DFT results

Compound  Space group  Method  Result
NaTl2Cr3F12  C2/m  r2SCAN+U  electron effective mass me* along the b direction 2.1 m0; me*[100] 42 m0
BiNi2BP2O10  P21/m  r2SCAN+U  electron effective mass in a direction tilted 25 degrees from the perpendicular to the ab plane 16 m0; electron m* at 25° relative to the a axis 35 m0
Y2SiI2  P-3m1  r2SCAN+rVV10  in-plane (ab) electron effective mass 0.23 m0; electron effective mass along [001] 1.4 m0
Cs2PbCl3F  Immm  r2SCAN+rVV10  electron effective mass me* along the b direction 0.15 m0; me*[100] 1.4 m0; electron effective mass along [001] 4.2 m0